* PtSeS/WS2 vdW heterojunction: r2SCAN+rVV10 interfacial binding energy (Eb) 16.19 meV Å⁻², interlayer distance d 3.395 Å, interfacial dipole 0.071 eV
* Os contact on ZnSe(110): r2SCAN meta-GGA interfacial energy γ 2.45 J m⁻²
* Fe3Sn on Ge(001): r2SCAN with HSE06 band edges (remark: this method failed its lab check) n-type Schottky barrier 0.56 eV, p-type Schottky barrier 0.09 eV
* ML ZrS3/Pt(111) interface: r2SCAN+rVV10 rigid work of separation 1.073 J m⁻², monolayer–substrate separation 2.416 Å, work function Φ of the contact 5.851 eV, vacuum-level shift ΔE_vac upon sheet adsorption -1.010 eV
* Cmcm ScSi(010) on a Pm-3m PrMg(110) substrate: r2SCAN+rVV10 work per unit area to separate the interface into two free surfaces 1.62 J m⁻², minimum distance across the interface d_min 3.05 Å, work function difference (ScSi minus PrMg) -0.89 eV
* amorphous Ga0.8Sn0.2O1.6/GaN: r2SCAN meta-GGA (remark: a learned potential made the glass) mass density of the insulator 5.335 g/cm³, ε_inf (insulator) 3.603
* MgF2(100) (rutile type)–Nb(110) interface: r2SCAN+rVV10 equilibrium interfacial distance d0 2.05 Å
* P63/mmc BN(0001) on monolayer MoSe2: r2SCAN+rVV10 (remark: this method missed its lab check) film electronic permittivity (out-of-plane) 2.73
* VSi2 contact on Si(111), with F segregated at the interface: r2SCAN meta-GGA interfacial energy γ 0.88 J m⁻²
* amorphous Hf0.7La0.3O1.59N0.18/4H-SiC: r2SCAN meta-GGA (remark: a learned potential made the glass) mass density of the insulator 8.121 g/cm³, ε_inf (insulator) 4.335
* P-3m1 BaMg2P2(0001) on a C2/c MgGeO3(110) substrate: r2SCAN+rVV10 work per unit area to separate the interface into two free surfaces 0.82 J m⁻², minimum distance across the interface d_min 1.97 Å, interfacial dipole -0.18 eV
* Ibam SiS2(110) on a P-3m1 SnSe2(0001) substrate: r2SCAN+rVV10 work per unit area to separate the interface into two free surfaces 0.15 J m⁻², minimum distance across the interface d_min 3.32 Å, interfacial dipole -0.05 eV
* Au on InAlAs2(110): r2SCAN meta-GGA interfacial energy γ 0.49 J m⁻²
* Fdd2 TiP2S6(100) on a Pnma CaSnO3(010) substrate: r2SCAN+rVV10 work per unit area to separate the interface into two free surfaces 0.21 J m⁻², minimum distance across the interface d_min 2.62 Å, interfacial dipole -0.17 eV
* amorphous Be0.8Al0.2O1.1 on InGaAs2: r2SCAN meta-GGA (remark: a learned potential made the glass; this method failed its lab check) mass density of the insulator 2.464 g/cm³, ε_inf (insulator) 2.612
* CaCO3(10−14) (calcite type)–Ni(111) interface: r2SCAN+rVV10 (remark: this method failed a lab check: a work of adhesion's change between two substrates) reversible work per unit area to separate the interface into two free surfaces 0.77 J m⁻², min(W_sep, 2γ_metal) 0.77 J m⁻², wetting angle θ 133 degrees
* Ga0.9375Al0.0625P/AlP heterostructure grown on AlP(001): HSE06+SOC barrier height for electrons going from Ga0.9375Al0.0625P to AlP -0.507 eV, barrier height for holes going from Ga0.9375Al0.0625P to AlP 0.593 eV, calculated bandgap of Ga0.9375Al0.0625P 2.164 eV, calculated bandgap of AlP 2.250 eV
* Ni3Si contact on Si(100): r2SCAN with HSE06 band edges (remark: this method failed its lab check) n-type Schottky barrier 0.59 eV, p-type Schottky barrier 0.52 eV
* Pm-3m NiAl(111) on P-3m1 La2O2S(0001): r2SCAN+rVV10 with HSE06 band edges (remark: this method failed a lab check: a barrier's change between two metals on one substrate) n-type Schottky barrier 0.49 eV, p-type Schottky barrier 3.60 eV
* Pm-3m TmIn3(100) on a P-4m2 AlInAs2(100) [zincblende (110)] substrate: r2SCAN+rVV10 (remark: this method failed a lab check: work of separation) work per unit area to separate the interface into two free surfaces 1.20 J m⁻²
* LaGa0.5Sc0.5O3/YScO3 on YScO3(001): a dielectric-dependent hybrid+SOC barrier height for holes going from LaGa0.5Sc0.5O3 to YScO3 0.025 eV, calculated bandgap of LaGa0.5Sc0.5O3 6.630 eV, calculated bandgap of YScO3 6.718 eV
* Mg on Cd2SeTe(110): r2SCAN with HSE06 band edges (remark: this method failed a lab check: a barrier's change between two contacts on one III–V crystal; this method failed a lab check: a barrier's change between two nitrides or other such compounds on Si or Ge) n-type Schottky barrier -0.37 eV, p-type Schottky barrier 1.47 eV
* R-3m NiBr2(0001) on a F-43m BeSe(111)A substrate: r2SCAN+rVV10 work per unit area to separate the interface into two free surfaces 0.30 J m⁻², minimum distance across the interface d_min 3.20 Å, interfacial dipole -0.28 eV
* C2/m HgCdO2(11-1) on a P4_2/mnm MgF2(100) substrate: r2SCAN+rVV10 work per unit area to separate the interface into two free surfaces 0.52 J m⁻², minimum distance across the interface d_min 2.07 Å, interfacial dipole -1.22 eV